Calculated properties

At the mBEEF level, titanium-site ruthenium (RuTi) in γ-TiAl (site fraction 1/16) shows a N(E) within ~0.4 eV of EF of 0.770 states/eV per atom.

At the r2SCAN meta-GGA level, the (1 0 0) surface plane of PoGa2Se4 [I4/m] (11.3 Å thin film) shows a VBM depth below vacuum of 5.84 eV.

According to PET-MAD-S 1.6 (machine-learned potential), hafnium-site tantalum (TaHf) in hafnium antimonide HfSb2 [I4/mcm] (site fraction 1/8) has a substitutional energy of 1.16 eV.

According to r2SCAN meta-GGA, silicon-site platinum (PtSi) in fluorite-type CoSi2 [Fm-3m] (site fraction 1/16) has a unit-cell parameter a of 5.346 Å, an average of the 4 shortest interatomic distances from the doping site of 2.364 Å and a volume change per atom of 1.793 %.

According to PBEsol+D3(BJ), Bi substituting for Te (site 2 of 3) in Zn3SeTe2 [Pmm2] (1 in 8) (remark: doubtful) has a total magnetic moment per cell of 0.204 μB and a largest local spin magnetic moment μ_spin of 0.076 μB.

According to HSE06 hybrid DFT, intermetallic MgNi2In [P63/mmc] has a N(E) within ~0.2 eV of EF of 0.388 states/eV per atom.

At the DFT-LDA level, the (1 1 0) surface plane of strontium tin oxide Sr2Sn3O8 [C2/m] (16.7 Å thin film) shows a VBM depth below vacuum of 5.43 eV.

According to r2SCAN+D3(BJ)-ATM, Hg substituting for Cd (site 2 of 3) in Cd3Zn2S3Te2 [Cm] (1 in 9) has a computed maximum gap around the Fermi energy of 0.943 eV and a computed occupied-unoccupied gap of 0.943 eV.

According to PET-OMat-S (machine-learned potential), a neutral As vacancy in BaNbAs [P4/nmm] (48-atom cell, from the pure elements) has a formation energy of 3.98 eV.

According to r2SCAN+D3(BJ), the titanium selenide TiSe3 [P21/m] has an E_f of -0.97 eV/atom.

At the optPBE-vdW level, the (1 0 1) surface plane of intermetallic CaTaIr [P4/nmm] (11.2 Å thin film) shows a workfunction of 3.98 eV.

At the DFT (PBEsol) level, a (110)-oriented film of intermetallic Ta8Rh (approximately 14 Å thick, with Nb on the outermost Ta sites) shows a mean nearest-neighbour distance of 2.765 Å, a distance between the outermost atomic planes of 11.26 Å and a nearest-neighbour distance from a substitution site to the rest of the slab of 2.721 Å.

At the SevenNet-0 (machine-learned potential) level, Ga5Al3N7P [P3m1] shows an elastic modulus C44 of 57.61 GPa, a Poisson's ratio from the Hill-averaged bulk and shear moduli of 0.307 and a theoretical Vickers hardness (Hv, empirical model) of 10.40 GPa.

According to DFT (PBEsol), a neutral Pt vacancy in LiHfPtAl [F-43m] (32-atom cell, from the pure elements) has a formation energy of 5.32 eV.

According to PET-MAD-S 1.6 (machine-learned potential), a neutral Sb vacancy (4-fold site) in LaCuPdSb2 [P4/nmm] (40-atom cell, from the pure elements) has a formation energy of 0.61 eV.

According to DFT (PBEsol), the hafnium vanadium tungsten nitride HfV2WN2 [P4mm] has a N(E) within ~0.4 eV of EF of 0.543 states/eV per atom.